According to DFT-r2SCAN, amorphous silicon aluminum yttrium oxide (Al/(Si+Al+Y) = 0.29, Y/(Si+Al+Y) = 0.13) (remark: a learned potential made the glass) has a static relative permittivity of 6.11.
At the DFT-r2SCAN level, amorphous zirconium barium titanium oxide (Ba/(Zr+Ba+Ti) = 0.28, Ti/(Zr+Ba+Ti) = 0.21) (remark: a learned potential made the glass) shows a static relative permittivity of 18.4.
According to DFT-r2SCAN, amorphous silicon zinc oxide (Zn/(Si+Zn) = 0.35) (remark: a learned potential made the glass) has a static relative permittivity of 6.06.
According to DFT-r2SCAN, amorphous SiAlON (39.6 at.% Si, 3 at.% Al, 5.2 at.% O and 52.3 at.% N) (remark: a learned potential made the glass) has a static relative permittivity of 8.29.